crystal & space group & method & remark & formation energy per atom [eV atom⁻¹] \\
\hline
rhombohedral In$_5$B$_3$As$_5$Sb$_3$ & No. 160 & r²SCAN & - & 0.26 \\
rhombohedral InB$_4$N$_2$P$_3$ & No. 160 & vdW-DF & doubtful: it includes the strain energy of another functional's geometry & -0.19 \\
monoclinic Zr$_2$Nb$_2$B$_3$ & No. 12 & PET-OMat-S (machine-learned potential) & - & -0.43 \\
rhombohedral V$_2$CrMn$_3$ & No. 166 & PET-OMat-S (machine-learned potential) & - & -0.10 \\
orthorhombic Co$_2$InAg$_3$Cu$_4$ & No. 38 & r²SCAN+rVV10 & doubtful: it includes the strain energy of another functional's geometry & 0.13 \\
hexagonal LiZrPd$_2$ & No. 194 & HSE06 & - & -0.69 \\
trigonal WTi$_2$S$_2$Te$_4$ & No. 156 & rev-vdW-DF2 & - & -0.58 \\
Cu4In3Sn3 & P3m1 & OFR2 & doubtful: it includes the strain energy of another functional's geometry & -0.01 \\